Crystal & Space group & Case & Theory & Remark & Reciprocal of the direction-averaged inverse hole effective mass [mₑ] \\
\hline
rhombohedral Pb$_3$Mg$_2$Se$_2$Te$_3$ & R3m, #160 & - & DFT (r2SCAN) & - & 0.226 \\
Sr2B2O5 & Immm & - & DFT (r2SCAN) & - & 1.712 \\
rhombohedral RbBrF$_2$ & R$\bar{3}$m, #166 & with the lattice vectors of CsBrF$_2$ & DFT-PBEsol & doubtful & 3.845 \\
C3H5ClN2O & P21/c & - & OFR2 & doubtful & 4.966 \\